DFT results

compound, space group, system, method, result
Y4NiRu2, #166, -, r²SCAN, V/N 22.0 Å³ per atom
PaU3S4, #166, -, r²SCAN, V/N 21.4 Å³ per atom
BaB2Br8, #15, -, r2SCAN+rVV10, minimum B–Br interatomic distance 1.96 Å; minimum Ba–Br interatomic distance 3.25 Å
C12H11N3, #4, -, r2SCAN+rVV10, computed logarithmic volume derivative of the minimum direct bandgap 1.72 eV; inverse volume compressibility 11.9 GPa
Lu5Sn3O, P63/mcm, 119Sn Mössbauer spectrum, r²SCAN, Sn Mössbauer shift δ (w.r.t. CaSnO3 or SnO2) 1.75 mm/s; QS(Sn) -0.85 mm/s; V_zz(Sn) 10.2 ×10²¹ V/m²; η of the EFG at Sn 0.10
KH2SCl, #51, -, r2SCAN+rVV10, 3p orbital population per K atom (occupied states) 6.0; K 3p-band center vs. VBM (occupied states) -11.68 eV; 1s orbital population per H atom (occupied states) 0.6; H 1s-band center vs. VBM (occupied states) -4.70 eV; 3p orbital population per S atom (occupied states) 4.5; 3p orbital population per Cl atom (occupied states) 5.8
Li2CoO3, #12, -, r2SCAN+U, largest sphere-integrated spin magnetic moment 0.93 Bohr magnetons
C6H6ONBr, #4, -, r2SCAN+rVV10, modulus of the nitrogen nuclear quadrupole coupling e²Qq/h 4.21 MHz; highest ν_NQR(N) 3.35 MHz; V_zz(Br) 75.2 ×10²¹ V/m²; η of the EFG at Br 0.07; modulus of the bromine nuclear quadrupole coupling e²Qq/h 561 MHz; highest ν_NQR(Br) 281 MHz